When Al2Cu4NbTi (Pmm2, #25) is calculated with r²SCAN+rVV10, the calculated energy gap is 0.00 eV.
We ran PET-OMat-S (machine-learned potential) on PbAgLiN2 (P-4m2, #115) and found that its GH is 15.43 GPa, its polycrystalline Young's modulus (Hill) is 43.10 GPa, its C11 is 123.0 GPa, its C12 is 71.40 GPa, its C13 is 40.43 GPa and its C33 is 92.79 GPa.
We ran hybrid DFT (HSE06) on Cs4I3Br (Im-3m, #229) (under an applied pressure of 6 GPa) and found that its calculated Eg (direct) is 4.528 eV.
We ran DFT (r2SCAN) on Re2AuNaO8 (I-4, #82) (under an applied pressure of 4.5 GPa) and found that its average electron effective mass is 0.87 m₀.
When Nb4Ta3ZrN8 (P3m1, #156) (-1% biaxial strain parallel to (0001)) is calculated with PET-MAD-S 1.6 (machine-learned potential), the strain energy is 4.384 meV per atom and the ⟨σ∥⟩ (tension positive) is -6.697 GPa.
We ran DFT (PBEsol) on ZnMgO2 (Pmn21, #31) (+0.5% biaxial strain parallel to (001)) and found that its unit-cell edge length a is 3.285 angstrom, its cell length b is 5.500 angstrom, its lattice constant c is 5.493 angstrom, its mass per unit volume is 4.072 g/cc, its average distance from each atom to its closest neighbor is 1.950 angstrom and its shortest bond length from O to its first coordination sphere is 1.948 angstrom.
When Zn3MgO4 (Cm, #8) (+1.2% biaxial strain parallel to (100)) is calculated with DFT (r2SCAN), the strain energy is 2.220 meV per atom and the ⟨σ∥⟩ (tension positive) is 2.476 GPa.
We ran r²SCAN+D3(BJ)-ATM+SOC on AlAuBr4 (R-3m, #166) and found that its calculated energy gap is 0.00 eV.